{"compound": "CdTiMg₂", "space_group": "#123", "method": "DFT (LDA)", "remark": "not the ground state", "calculated band gap [eV]": 0.00}
{"compound": "ordered Cd₀.₆Mg₀.₄Te", "space_group": "#44", "method": "DFT (r2SCAN)", "E_f [eV atom⁻¹]": -0.76}
{"compound": "ordered In₀.₇₅Al₀.₂₅P₀.₇₅As₀.₂₅", "space_group": "#160", "method": "revTPSS", "remark": "doubtful: it includes the strain energy of another functional's geometry", "E_f [eV atom⁻¹]": -0.25}
{"compound": "GaPdTiLi", "space_group": "#216", "method": "BEEF-vdW", "hole conductivity effective mass (directional harmonic mean) [m_e]": 1.058, "Hill-averaged shear modulus GH [GPa]": 56.89, "aggregate Young's modulus Y (VRH) [GPa]": 145.8, "C11 [GPa]": 143.2, "C12 [GPa]": 94.92}
{"compound": "Sn₂As₂Te₅", "space_group": "#8", "system": "keeping the Sn₂Sb₂Te₅ lattice", "method": "PET-OMat-S (machine-learned potential)", "minimum optical phonon frequency ω_min at the Γ point (imaginary modes negative) [cm-1]": -82.49}
{"compound": "Ga₅ZnMg₂", "space_group": "#65", "method": "hybrid DFT (HSE06)", "E_f [eV atom⁻¹]": -0.05}
{"compound": "Ag₂Sc₃Mg", "space_group": "#123", "method": "DFT (PBEsol)", "bulk elastic modulus [GPa]": 68}
{"compound": "Cu₃IrHg₂", "space_group": "#166", "method": "DFT (PBEsol)", "mean density of states in a window of roughly ±0.4 eV centred on EF [states/eV per atom]": 0.447, "highest Gamma-point phonon wavenumber of the calculated cell [cm-1]": 310.5}
{"compound": "SnCu₂Au₃", "space_group": "#155", "method": "DFT (r2SCAN)", "V/N [Å^3/atom]": 18.2}
{"compound": "Sc₆TeS₁₂", "space_group": "#148", "method": "rev-vdW-DF2", "calculated band gap [eV]": 0.00}
{"compound": "PtWZr₆", "space_group": "#139", "method": "r2SCAN+SOC", "V/N [Å^3/atom]": 20.7}
{"compound": "SnTiS₃Se", "space_group": "#6", "system": "at p = 4 GPa", "method": "rVV10", "mean density of states in a window of roughly ±0.2 eV centred on EF [states/eV per atom]": 0.252}